Computed values

We ran r²SCAN on SrSi(BO3)2 (space group Ibam) and found that its Wulff-averaged surface energy is 0.40 J/m^2, its fraction of the Wulff shape covered by the predominant {hkl} family is 51 %, its equilibrium crystal shape (ECS) flatness is 1.81, its Wulff shape elongation is 1.15, its sphericity of the equilibrium crystal shape is 0.79 and its energy of formation of a 5 nm nanocrystal is -2.846 eV/atom.
When Ba<sub>4</sub>N<sub>2</sub>Cl (space group R-3m) is calculated with r2SCAN+rVV10, the Wulff-averaged surface energy is 0.36 J/m^2, the equilibrium crystal shape (ECS) flatness is 1.1, the Wulff shape elongation is 1, the sphericity of the equilibrium crystal shape is 0.87 and the energy of formation of a 5 nm nanocrystal is -1.127 eV/atom.
When Fe<sub>2</sub>ZnO<sub>4</sub> (space group R-3) is calculated with r2SCAN+U (remark: with most of the surface rearranged), the Wulff-averaged surface energy is 1.14 J/m^2, the fraction of the Wulff shape covered by the predominant {hkl} family is 37 %, the equilibrium crystal shape (ECS) flatness is 1, the Wulff shape elongation is 1.23, the sphericity of the equilibrium crystal shape is 0.94 and the energy of formation of a 5 nm nanocrystal is -1.533 eV/atom.
When KS<sub>9</sub> (space group C2) is calculated with r2SCAN+rVV10, the Wulff-averaged surface energy is 0.15 J/m^2, the fraction of the Wulff shape covered by the predominant {hkl} family is 29 % and the energy of formation of a 5 nm nanocrystal is -0.182 eV/atom.